Simulation summary

When Al4Te3SeAt4 (space group P1) is calculated with HSE06+D3, the lowest zone-center optical phonon frequency (negative if imaginary) is 20.06 cm^-1.
We ran SevenNet-0 (machine-learned potential) on In₅NP₄ (space group R3m, no. 160) (+3% uniaxial strain along [0001], other dimensions held) and found that its lowest zone-center optical phonon frequency (negative if imaginary) is 35.03 cm^-1.
When MgGe₂Zn₂O₅ (space group R3m, no. 160) is calculated with r²SCAN, the lowest zone-center optical phonon frequency (negative if imaginary) is -47.61 cm^-1.
When Ba₃AsBr₃ (space group Pm-3m, no. 221) is calculated with DFT-LDA, the lowest zone-center optical phonon frequency (negative if imaginary) is 19.99 cm^-1 and the refractive index difference ne − no is 0.000.
We ran PET-OMAD-S (machine-learned potential) on ordered TiCuIn₀.₅Ga₀.₅ (space group P-6m2, no. 187) and found that its lowest zone-center optical phonon frequency (negative if imaginary) is 25.22 cm^-1.
When AuGaSe2 (space group P-4m2) (on the lattice of AgGaSe2) is calculated with r²SCAN, the lowest zone-center optical phonon frequency (negative if imaginary) is -41.20 cm^-1.
When Cu₅Ti (space group Cmmm, no. 65) is calculated with r²SCAN, the lowest zone-center optical phonon frequency (negative if imaginary) is 142.7 cm^-1.
When Mo3Ir (space group Pm-3n) is calculated with BEEF-vdW, the lowest zone-center optical phonon frequency (negative if imaginary) is 83.87 cm^-1.